Computed values

Crystal; Symmetry; Case; Theory; Remark; Result; measured
Ca3MgRh4N4; I4/mmm, tetragonal; -; SevenNet-l3i5 (machine-learned potential); -; V/N 15 Å^3/atom; -
Sr2MgGa7; C222; -; r2SCAN; -; formation energy -0.5 eV atom⁻¹; -
CsBrCl2; R-3m, rhombohedral; -; PBEsol; -; Debye temperature from elastic constants 136.7 K; -
AgCuF6; R-3; -; HSE06; -; magnetization M 0.0 μB per atom; -
ordered Rb0.5K1.5NaSb; P3m1, trigonal; -; PBEsol; -; V/N 38 Å^3/atom; -
GaAlSb2; R3m; at 2 GPa; PBEsol; -; V/N 28 Å^3/atom; -
Au2HgGeTe4; I-42m, tetragonal; -; r2SCAN; without LO-TO splitting; highest Γ-point phonon frequency 206 1/cm; -
InVO4; I41/a; -; r2SCAN; -; static dielectric constant 20; -
Sc2SnN3; Immm, orthorhombic; -; AM05; -; theoretical energy gap 0.0 eV; -
ordered Na0.5Li0.5SnCl3; R3, rhombohedral; -; HSE06; -; formation energy -1.4 eV atom⁻¹; -
ordered Mg0.75Zn0.25S0.75Te0.25; Pm, monoclinic; -; PBEsol; -; "lowest ω_opt(Γ) (< 0 if imaginary) 56.23 1/cm; relative permittivity εr (electronic contribution, averaged over directions) 5.140; long-wavelength index of refraction (isotropic average) 2.267"; -
LaAgGa2Al; I-4m2, tetragonal; -; PET-OMat-S (machine-learned potential); -; V/N 21 Å^3/atom; -
Ti3Sb; Pm-3m, cubic; -; HSE06; -; "density of states N(E) averaged over approximately EF ± 0.2 eV 0.950 states/eV per atom; mean carrier speed at the Fermi energy 2.265 10⁵ m/s"; -
AgCuIn2; Amm2; -; mBEEF; doubtful; mean carrier speed at the Fermi energy 12.00 10⁵ m/s; -
φ-AgIn2; -; -; LAK; -; theoretical energy gap 0.0 eV; band gap = 0 eV (C16, a metal, no gap)
MoPd5; Cmmm; -; r2SCAN; -; "density of states N(E) averaged over approximately EF ± 0.2 eV 0.802 states/eV per atom; Hill-averaged shear modulus GH 82.08 GPa; E_Hill 217.1 GPa; ν (Hill average) 0.323; isotropic aggregate VP 5.183 km/s; shear sound speed (polycrystalline) 2.652 km/s"; -